PBEsol gives the thallium gold selenide TlAuSe (space group Cmcm) (remark: without LO-TO splitting) a highest zone-center phonon of 226 cm-1.

PBEsol gives Be₂Si₂P₃Bi (space group C2) (remark: without LO-TO splitting) a highest zone-center phonon of 588 cm-1.

PET-MAD-S 1.6 (machine-learned potential) predicts that Zr2GaC (space group P63/mmc) (remark: without LO-TO splitting) has a highest zone-center phonon of 559 cm-1.

SevenNet-0 (machine-learned potential) gives Lu₆As₃Sb₂Bi (space group C2/m) (remark: without LO-TO splitting) a highest zone-center phonon of 180 cm-1.

PBEsol gives the lanthanum chromium aluminum oxide LaCr₂AlO₆ (space group R3) (remark: not the ground state; without LO-TO splitting) a highest zone-center phonon of 677 cm-1.

PET-OMAD-S (machine-learned potential) gives intermetallic CaPdIn₆ (space group P4/mmm) (remark: without LO-TO splitting) a highest zone-center phonon of 186 cm-1.

MACE-MPA-0 (machine-learned potential) gives Ba₃GeO₄ (space group P4/mmm) (remark: without LO-TO splitting) a highest zone-center phonon of 491 cm-1.

HSE06+D3(BJ) predicts that C₂N₂S₃ (space group Pnma) (remark: without LO-TO splitting) has a highest zone-center phonon of 2267 cm-1.